DFT results

| crystal | symmetry | theory | lowest optical-branch frequency at the BZ center (negative for an imaginary mode) [cm^-1] |
|---|---|---|---|
| trigonal tellurium | #154 | DFT-PBEsol | 81.00 |